* CoPd3Sn4 (space group No. 6), spin polarization neglected: r2SCAN meta-GGA shear modulus 41 GPa, Young's modulus 110 GPa
* PbSe2Sn (space group No. 31): r2SCAN+rVV10 volume 28 Å³/atom
* strontium indate (space group No. 227): DFT (PBE) magnetic moment 0.0 μB/atom
* Ba9In4 (space group No. 87): r2SCAN meta-GGA formation energy -0.4 eV/atom
* HgCl (space group I4/mmm): r2SCAN meta-GGA calculated band gap 2.9 eV [experiment: band gap 3.5 eV]
* Lu2PdZn (space group No. 225): r2SCAN meta-GGA volume 20 Å³/atom
* Co2InTe3 (space group No. 119): r2SCAN meta-GGA formation energy -0.1 eV/atom
* CrDy2O7Sb (space group No. 74): r2SCAN+U volume 12 Å³/atom
* SiBCP (space group R3m): DFT (PBE) magnetic moment 0.0 μB/atom
* indium(I) bromide (space group No. 63): r2SCAN+rVV10 density 5.20 g/cm³, cohesive energy 2.81 eV/atom [experiment: density 4.96 g/cm³ (orthorhombic, 298 K)]
* La2MgO4 (space group No. 138): HSE06 hybrid DFT calculated band gap 4.6 eV
* HoB2 (space group P6/mmm): DFT (PBE) density 8.67 g/cm³, energy above competing phases -29 meV/atom, states at Fermi level 0.32 per eV per atom [experiment: density 8.72 g/cm³ (hexagonal, theoretical density)]
* AlCaOP (space group No. 129): r2SCAN meta-GGA formation energy -1.5 eV/atom
* AgBi3S2Te3 (space group No. 12): DFT (PBE) formation energy -0.2 eV/atom
* B3CN2Na (space group No. 6), spin polarization neglected: r2SCAN meta-GGA formation energy -0.9 eV/atom
* Sr6Sn2Ge (space group P-62m): r2SCAN meta-GGA volume 37 Å³/atom
* CrBeB (space group Pnma): r2SCAN meta-GGA formation energy -0.3 eV/atom
* PtSiSb (space group Pbca): r2SCAN meta-GGA formation energy -0.5 eV/atom
* MnFe2Co (space group F-43m): DFT (PBE) formation energy 0.0 eV/atom
* AsFeMn (space group No. 189): DFT (PBE) largest atomic moment 3.00 μB, magnetisation 1.32 T, size of the spin polarisation at Fermi level 17 %, lead of parallel spins over the best other order 94 meV per magnetic atom [experiment: AsFeMn (Cu2Sb type, P4/nmm): ordered moment 3.6 μB (for Mn, M(II) site, mainly Mn)]
* BiFO4Pb3 (space group No. 99): rev-vdW-DF2 volume 20 Å³/atom
* half-Heusler LiMgSb: HSE06 hybrid DFT calculated least direct gap 2.49 eV, density 3.50 g/cm³
* AsISr2 (space group No. 166): HSEsol formation energy -1.6 eV/atom
* CoF6Fe (space group No. 14): DFT (PBE) largest atomic moment 3.78 μB, magnetisation 0.00 T, lead of parallel spins over the best other order -204 meV per magnetic atom
* AlBeNa3O8Si2 (space group No. 18): r2SCAN meta-GGA calculated band gap 5.1 eV
* CsBaNb2Se6 (space group P-6m2): r2SCAN+rVV10 share of Se p in the states at the Fermi level 63 %
* spinel magnesium scandium sulfide: r2SCAN+rVV10 formation energy -2.1 eV/atom
* LiNbNi2O6 (space group No. 146): r2SCAN meta-GGA magnetic moment 0.2 μB/atom
* Mn3Nb6O11 (space group No. 164): DFT (PBE) largest atomic moment 4.01 μB, magnetisation 0.24 T, lead of parallel spins over the best other order -74 meV per magnetic atom
* CrF7RbZr (space group No. 63): r2SCAN+U (remark: the magnetic order is undecided) largest atomic moment 3.16 μB, magnetisation 0.00 T, lead of parallel spins over the best other order 0.0 meV per magnetic atom
* MgSi2Y2 (space group No. 127): r2SCAN meta-GGA shear modulus 64 GPa, Young's modulus 152 GPa
* vacancy-ordered double perovskite potassium hexachloropalladate(IV) (space group No. 225): r2SCAN meta-GGA electronic permittivity by r2SCAN 3.81